At the DFT-HSE06 level, orthorhombic VSi<sub>2</sub> (#70) (in the TiSi<sub>2</sub> lattice) shows a N(E) within ~0.2 eV of E<sub>F</sub> of 0.292 states/eV per atom.
At the DFT-PBEsol level, orthorhombic InAlSe<sub>2</sub> (#62) shows an average electron effective mass of 0.26 m₀.